indium gallium selenide In3GaSe4 [P3m1, #156], uniaxial strain ε = -0.75% along [1-100] / PBE+D3(BJ) / hole mass (harmonic mean over directions) 0.132 m_e / energy relative to the unstrained cell 0.310 meV/atom / uniaxial stress, positive in tension -0.451 GPa
strontium titanium lead oxide Sr2TiPbO6 [P4/mmm, #123] / revPBE / volume 14 Å³/atom
Li-Zn compound LiZn2 [P6/mmm, #191] / PBE+D3(BJ) / volume 14 Å³/atom
BaSr2Sn3O9 [P4/mmm], -1.5% biaxial strain in the (001) plane / HSE06@PBE / computed band gap 3.2 eV
GeSi7 [P-43m, #215], -2.4% (001) biaxial strain / HSE06 / computed smallest direct gap 0.919 eV
hafnium chromium nitride HfCrN2 [P-3m1, #164] / HSE06 / computed band gap 0.0 eV
magnesium zinc scandium oxide MgZnSc4O8 [F-43m, #216], uniaxial strain ε = -2.4% along [001] / PBE0 / computed smallest direct gap 6.100 eV
Al8AsP3Sb4 [R3m, #160], external pressure of 3 GPa / PBEsol / lattice constant a 8.133 Å / lattice constant c 20.05 Å / density 3.776 g/cm³ / mean distance to the nearest neighbour 2.429 Å / shortest distance from P to its first shell of neighbours 2.351 Å / longest distance from P to its first shell of neighbours 2.438 Å
Al2SeS [P-6m2, #187] / revPBE+D3(BJ) / computed band gap 1.2 eV
tantalum sulfide TaS2, two-dimensional crystal / PBEsol / work function 5.1 eV
GeSiO4 [Cmmm, #65], uniaxial strain ε = +2% along [001] / PET-OMat-S (machine-learned potential) / lowest optical phonon at the zone centre (negative if imaginary) 171.2 cm⁻¹
In3P2As [P3m1, #156] / PBEsol / elastic Debye temperature 272.3 K
cobalt zinc carbide Co3ZnC [Pm-3m, #221] / PBEsol / lattice constant a 3.686 Å / density 8.430 g/cm³ / mean distance to the nearest neighbour 1.996 Å
lithium lanthanum gold germanide LiLaAu4Ge4 [P4mm, #99] / PBE (remark: doubtful: it includes the strain energy of another functional's geometry) / formation energy -0.4 eV/atom
SnGe3 [R3m] / PET-MAD-S 1.6 (machine-learned potential) / volume 26 Å³/atom
Ni5B [I4/mmm], on the lattice of Pd5B / PBE / mean distance to the nearest neighbour 2.213 Å / mean distance from the Ni site to its first shell of neighbours 2.550 Å